DFT results

* ZnAu2Ca2 (100) (space group P4/mbm), 11.0 Å film: PBEsol+D3 vacuum work function 2.84 eV
* V2HfP (100) (space group Cmcm), 6.7 Å film: HISS DOS within ~0.2 eV of EF 0.588 states/eV per atom
* ZrVCN (space group R-3m), neutral carbon vacancy (Vac(C)), 32-atom cell, from the pure elements: r2SCAN defect formation enthalpy ΔHf 0.70 eV
* GaPdU (10-10) (space group P-62m), 5.9 Å film: PBEsol magnetic moment 0.95 μB per atom